{"formula": "hexagonal BN", "case": "C_B-H_i complex, at the measured lattice, charge +1, spin 1/2, about C3v symmetry, nucleus: B with 3 N at 1.43 to 1.47 Å, 2.9 Å from the atom with the most spin, mean of 6 alike", "xc": "r2SCAN on HSE06 geometries", "remark": "this charge is never the stable one", "¹¹B quadrupolar coupling constant CQ [MHz]": 3.59, "integrated spin magnetization in the atom's Voronoi volume [electrons]": -0.001}